Computed values

Compound & Symmetry & Method & max. long-lived d moment (PM state) [Bohr magnetons] & Largest unscreened (instantaneous) d-shell local moment [Bohr magnetons] & QP mass enhancement \\
\hline
V2ZrTaW4Si4 & Amm2 & PBEsol+DMFT & 0.556 & 1.967 & 1.209 \\